DFT results

Q: What does dielectric-dependent r²SCAN hybrid on r²SCAN geometries give for the Frank partial at the edge of a vacancy-type faulted loop in SiC (space group P63mc) (4H, Burgers vector b = 1/4[0001], dislocation line ∥ ⟨11-20⟩, (0001) fault plane, most stable core found, periodic dipole array, core–core distance 16 Å) (remark: not checked against measurements; a split core, whose energy depends on the cell)?
A: The average line energy of the C- and Si-terminated dislocation cores, sum of core, elastic strain and fault terms is 2.548 eV/Å.

Q: What does HSE06 on r²SCAN geometries give for 30° Shockley partials in InP (space group F-43m) (Burgers vector 1/6⟨112⟩, line along ⟨110⟩, glide plane (111), core structure: glide set, with its core atoms paired along the line, dipole array with cores 20 Å apart) (remark: not checked against measurements)?
A: The average line energy of the In- and P-terminated dislocation cores, sum of core, elastic strain and fault terms is 0.344 eV/Å.

Q: What does HSE06 on r²SCAN geometries give for the Frank partial at the edge of a vacancy-type faulted loop in Si (space group Fd-3m) (Burgers vector 1/3⟨111⟩, line along ⟨110⟩, fault plane (111), core structure: 5/7 ring, with every atom fourfold, dipole array with cores 16 Å apart) (remark: not checked against measurements)?
A: The E_core + Eel + ESF per unit length of dislocation is 1.139 eV/Å.

Q: What does dielectric-dependent r²SCAN hybrid on r²SCAN geometries give for the Frank partial at the edge of a vacancy-type faulted loop in AlP (space group F-43m) (partial with b = 1/3⟨111⟩ bounding a (111) stacking fault, ξ ∥ ⟨110⟩, lowest-energy core of those found, dipole supercell with cores 19 Å apart) (remark: not checked against measurements)?
A: The average line energy of the Al- and P-terminated dislocation cores, sum of core, elastic strain and fault terms is 1.234 eV/Å.

Q: What does HSE06 on r²SCAN geometries give for the pure screw threading dislocation with b = [0001] in AlN (space group P63mc) (Burgers vector [0001], line along [0001], core structure: double 6 ring, with bonds between like atoms, dipole array with cores 19 Å apart) (remark: not checked against measurements)?
A: The E/L (core + elastic) is 4.609 eV/Å.

Task: estimate the HSE06 on r²SCAN geometries result for the perfect dislocation with an angle of 60° between Burgers vector and line direction in Ge (space group Fd-3m) (Burgers vector 1/2⟨110⟩, line along ⟨110⟩, glide plane (111), core structure: shuffle set, reconstructed, split or spread over 6 Å, dipole array with cores 18 Å apart) (remark: not checked against measurements; the cell has little or no gap, so it may not be converged; a split core, whose energy depends on the cell; an electronic state is unsure).
Answer: E/L (core + elastic) 1.002 eV/Å